* CaCuSb (P63/mmc): GGA-PBEsol (remark: doubtful) density of states within about 0.2 eV of the Fermi energy 0.084 states/eV per atom
* TaMo3 (Pm-3m): TPSS density of states within about 0.2 eV of the Fermi energy 1.539 states/eV per atom, mean Fermi velocity ⟨vF⟩ 3.329 10⁵ m/s
* α-Mg, at 8 GPa: r²SCAN density of states within about 0.2 eV of the Fermi energy 0.327 states/eV per atom, mean Fermi velocity ⟨vF⟩ 9.821 10⁵ m/s, orientationally averaged unscreened plasma frequency 7.215 eV, ab-plane unscreened plasma frequency 7.040 eV, ħω_p,c 7.552 eV, ρ × λ (directional average) 10.61 10⁻¹⁶ Ω m²
* hcp Re (P63/mmc, hexagonal), +3% biaxial strain in the (10-10) plane, other dimensions held: GGA-PBE density of states within about 0.2 eV of the Fermi energy 0.866 states/eV per atom, strain energy 66.44 meV/atom, direction-averaged in-plane stress σip (positive for tension) 22.15 GPa
* TaMoN (R3m, rhombohedral): GGA-PBEsol density of states within about 0.2 eV of the Fermi energy 0.591 states/eV per atom, mean Fermi velocity ⟨vF⟩ 4.067 10⁵ m/s, Hill shear modulus 83.85 GPa, VRH Young's modulus 230.3 GPa, elastic constant C11 410.2 GPa, elastic constant C12 226.7 GPa
* Ti2HfC2N (I4mm, tetragonal): DFT-LDA density of states within about 0.2 eV of the Fermi energy 0.260 states/eV per atom
* β-CoAl, at 15 GPa: r²SCAN density of states within about 0.2 eV of the Fermi energy 0.311 states/eV per atom, mean Fermi velocity ⟨vF⟩ 3.596 10⁵ m/s, orientationally averaged unscreened plasma frequency 3.931 eV, ρ × λ (directional average) 19.22 10⁻¹⁶ Ω m²
* RhCuAl2 (P4/mmm, tetragonal): GGA-PBE density of states within about 0.2 eV of the Fermi energy 0.315 states/eV per atom, mean Fermi velocity ⟨vF⟩ 6.850 10⁵ m/s